Q: What does r²SCAN+U+rVV10 give for BaCo<sub>2</sub>Ni<sub>2</sub>O<sub>8</sub> in P2/m?
A: The ρ is 4.97 g/cm³ and the energy relative to the most stable decomposition products is 43 meV/atom.

Task: estimate the r2SCAN result for B<sub>3</sub>C<sub>3</sub>Sc in R-3c.
Answer: ρ 2.62 g/cm³, energy relative to the most stable decomposition products 89 meV/atom, energy of cohesion 6.81 eV/atom and density of states at the Fermi energy 0.09 per eV per atom

Task: estimate the r²SCAN+D4 result for NbTe<sub>2</sub> (niobium ditelluride) in R-3c.
Answer: ρ 6.68 g/cm³, energy relative to the most stable decomposition products 45 meV/atom and density of states at the Fermi energy 0.51 per eV per atom
In experiments on NbTe2 (C2/m), the density is 7.6 g/cm³.

Task: estimate the r²SCAN+rVV10 result for IrO<sub>3</sub>Sb in R-3.
Answer: ρ 8.01 g/cm³, energy relative to the most stable decomposition products 315 meV/atom and energy of cohesion 4.67 eV/atom

Q: What does r2SCAN give for N<sub>6</sub>V<sub>7</sub> in R-3?
A: The ρ is 6.24 g/cm³, the energy relative to the most stable decomposition products is 101 meV/atom, the energy of cohesion is 5.92 eV/atom and the density of states at the Fermi energy is 0.18 per eV per atom.

Q: What does PBEsol give for K3Na3Sb2O8 in P2?
A: The ρ is 4.09 g/cm³ and the energy relative to the most stable decomposition products is 17 meV/atom.

Task: estimate the r²SCAN+rVV10 result for AgHfTe<sub>4</sub>Y in P2/m.
Answer: ρ 6.80 g/cm³, energy relative to the most stable decomposition products 65 meV/atom and energy of cohesion 4.43 eV/atom

Q: What does r2SCAN give for S<sub>2</sub>SnSr in R-3m?
A: The ρ is 4.23 g/cm³, the energy relative to the most stable decomposition products is 99 meV/atom and the energy of cohesion is 4.11 eV/atom.

Q: What does r²SCAN+rVV10 give for Bi<sub>2</sub>OSr<sub>4</sub> in P2<sub>1</sub>/c?
A: The ρ is 5.60 g/cm³, the energy relative to the most stable decomposition products is 55 meV/atom and the energy of cohesion is 3.92 eV/atom.

Q: What does r2SCAN give for La2NiAg2 in I4/mmm?
A: The ρ is 7.93 g/cm³, the energy relative to the most stable decomposition products is 86 meV/atom, the energy of cohesion is 3.86 eV/atom and the density of states at the Fermi energy is 0.67 per eV per atom.

Task: estimate the r2SCAN result for Ba3LaRu2Ta2O12 in Pn-3m.
Answer: ρ 8.21 g/cm³, energy relative to the most stable decomposition products 63 meV/atom, energy of cohesion 6.43 eV/atom and density of states at the Fermi energy 0.29 per eV per atom

Task: estimate the r2SCAN result for LuOs<sub>2</sub>Re<sub>3</sub>Ta<sub>4</sub> in P4/mmm.
Answer: ρ 18.44 g/cm³, energy relative to the most stable decomposition products 29 meV/atom, energy of cohesion 7.97 eV/atom and density of states at the Fermi energy 0.21 per eV per atom

Task: estimate the r²SCAN+rVV10 result for AsInSe<sub>3</sub> in Cmc2<sub>1</sub>.
Answer: ρ 5.72 g/cm³, energy relative to the most stable decomposition products 4 meV/atom and energy of cohesion 3.15 eV/atom

Q: What does r²SCAN+rVV10 give for MgRu<sub>3</sub>Si<sub>4</sub> in P-1?
A: The ρ is 6.57 g/cm³, the energy relative to the most stable decomposition products is -35 meV/atom and the energy of cohesion is 5.76 eV/atom.

Q: What does r2SCAN give for O<sub>12</sub>TiV<sub>4</sub> in P2<sub>1</sub>3?
A: The ρ is 2.77 g/cm³, the energy relative to the most stable decomposition products is 40 meV/atom and the energy of cohesion is 5.98 eV/atom.

Task: estimate the PBEsol result for Ag<sub>3</sub>Au<sub>5</sub>Pt<sub>4</sub> in P-62m.
Answer: ρ 17.87 g/cm³, energy relative to the most stable decomposition products 52 meV/atom and density of states at the Fermi energy 0.43 per eV per atom

Task: estimate the r²SCAN+rVV10 result for Al2Cr2Se5 in P63/mmc.
Answer: ρ 4.54 g/cm³, energy relative to the most stable decomposition products 48 meV/atom, energy of cohesion 4.00 eV/atom and density of states at the Fermi energy 0.25 per eV per atom

Q: What does r2SCAN give for CaSn3Te4 in I-43m?
A: The ρ is 5.75 g/cm³, the energy relative to the most stable decomposition products is 26 meV/atom and the energy of cohesion is 3.26 eV/atom.

Task: estimate the r²SCAN+rVV10 result for Cs<sub>3</sub>Ge<sub>2</sub>Ir<sub>2</sub> in I4/mmm.
Answer: ρ 5.22 g/cm³, energy of cohesion 3.90 eV/atom and density of states at the Fermi energy 0.529 per eV per atom

Task: estimate the r2SCAN result for KBaLaSiO5 in Ima2.
Answer: ρ 5.00 g/cm³, energy relative to the most stable decomposition products 61 meV/atom and energy of cohesion 5.94 eV/atom

Task: estimate the r2SCAN result for AlMnSi in I4mm.
Answer: ρ 5.13 g/cm³, energy relative to the most stable decomposition products 30 meV/atom and energy of cohesion 4.12 eV/atom

Task: estimate the r²SCAN+rVV10 result for Al<sub>16</sub>In<sub>14</sub>Sb<sub>32</sub>SnTc in P-42m.
Answer: ρ 5.03 g/cm³ and energy of cohesion 3.23 eV/atom

Task: estimate the r²SCAN+rVV10 result for Bi<sub>2</sub>Tl in P6/mmm.
Answer: ρ 11.03 g/cm³, energy relative to the most stable decomposition products 17 meV/atom, energy of cohesion 2.48 eV/atom and density of states at the Fermi energy 0.46 per eV per atom

Task: estimate the r2SCAN result for Al<sub>2</sub>BiC<sub>3</sub>Hf<sub>2</sub> in R-3m.
Answer: ρ 8.99 g/cm³, energy relative to the most stable decomposition products 67 meV/atom, energy of cohesion 6.19 eV/atom and density of states at the Fermi energy 0.17 per eV per atom

Task: estimate the r²SCAN+rVV10 result for Cl<sub>4</sub>K<sub>2</sub>Se in I4/mmm.
Answer: ρ 2.47 g/cm³, energy relative to the most stable decomposition products 35 meV/atom and energy of cohesion 2.90 eV/atom

Task: estimate the PBEsol result for CuRbTe in P2<sub>1</sub>3.
Answer: ρ 5.13 g/cm³ and energy relative to the most stable decomposition products 64 meV/atom

Q: What does r2SCAN give for ScOs5Al7 in I4mm?
A: The ρ is 10.65 g/cm³, the energy relative to the most stable decomposition products is 28 meV/atom, the energy of cohesion is 5.94 eV/atom and the density of states at the Fermi energy is 0.41 per eV per atom.

Task: estimate the r2SCAN result for N<sub>2</sub>O<sub>3</sub>Zr<sub>3</sub> in C2/c.
Answer: ρ 5.03 g/cm³, energy relative to the most stable decomposition products 59 meV/atom and energy of cohesion 7.24 eV/atom

Task: estimate the r2SCAN result for Ti4Al2Bi in P4/mmm.
Answer: ρ 6.01 g/cm³, energy relative to the most stable decomposition products 24 meV/atom, energy of cohesion 4.37 eV/atom and density of states at the Fermi energy 0.72 per eV per atom

Task: estimate the r2SCAN result for FeB2 in Pmmn.
Answer: ρ 5.65 g/cm³, energy relative to the most stable decomposition products 65 meV/atom, energy of cohesion 5.79 eV/atom and density of states at the Fermi energy 0.18 per eV per atom

Task: estimate the r2SCAN result for Pt<sub>3</sub>Sn in P6<sub>3</sub>/mmc.
Answer: ρ 17.89 g/cm³, energy relative to the most stable decomposition products 38 meV/atom, energy of cohesion 5.43 eV/atom and density of states at the Fermi energy 0.28 per eV per atom

Q: What does r2SCAN give for Mo<sub>2</sub>O<sub>3</sub> (molybdenum(III) oxide) in Pbcn?
A: The ρ is 7.69 g/cm³, the energy relative to the most stable decomposition products is 115 meV/atom and the energy of cohesion is 5.74 eV/atom.